Computed values

Crystal, Space group, Method, Result
GeSi2, P3m1, PBEsol, "elastic stiffness constant C33 180.8 GPa; elastic stiffness constant C44 53.13 GPa; ν (Hill average) 0.219; empirical Vickers hardness estimate 8.909 GPa; isotropic aggregate VP 6.927 km s⁻¹; speed of sound (shear waves, polycrystal) 4.153 km s⁻¹"
B₄N₃P, No. 187, PBE+D3(BJ), elastic stiffness constant C33 27.26 GPa; elastic stiffness constant C44 3.22 GPa